AgHg2InTe4 (I-42m) was studied in r²SCAN, where its bulk modulus equals 41 GPa. V6PdGa (Pm-3) (no spin) was studied in r²SCAN, where its bulk modulus equals 199 GPa. Zr2Se3S (Pm) was studied in r2SCAN+rVV10, where its bulk modulus equals 35 GPa. Na2Mg2O3 (P21/c) was studied in r²SCAN, where its bulk modulus equals 79 GPa. Sc2O (Fd-3m) was studied in r²SCAN, where its bulk modulus equals 109 GPa. CuNiV4O12 (C2) was studied in r2SCAN+U, where its bulk modulus equals 72 GPa. Within r2SCAN+rVV10, PdInSn2 (P4/mmm) is found to have a bulk modulus of 77 GPa. Within r2SCAN+U, SrSmCoO4 (I4mm) is found to have a bulk modulus of 170 GPa. Zr2Ni2Cu (Immm) was studied in r²SCAN, where its bulk modulus equals 154 GPa. Ni2Si3 (P63/mmc) was studied in r²SCAN, where its bulk modulus equals 172 GPa. FeAl2O4 (I41/amd) was studied in r2SCAN+U, where its bulk modulus equals 206 GPa. As measured, FeAl2O4 (hercinite, Fd-3m) has a bulk modulus of 210.3 GPa (adiabatic). Within r2SCAN+rVV10, Ca(N3)2 (Fddd) is found to have a bulk modulus of 55 GPa. When it is measured, the bulk modulus is 31 GPa. Within r²SCAN, Li4Zn3In (P-4m2) is found to have a bulk modulus of 46 GPa. BeCdGe2P4 (I-4) was studied in r2SCAN+rVV10, where its bulk modulus equals 84 GPa. Ba2Au17 (R-3m) was studied in r²SCAN, where its bulk modulus equals 112 GPa. YCu2 (Imma) was studied in r²SCAN, where its bulk modulus equals 87 GPa.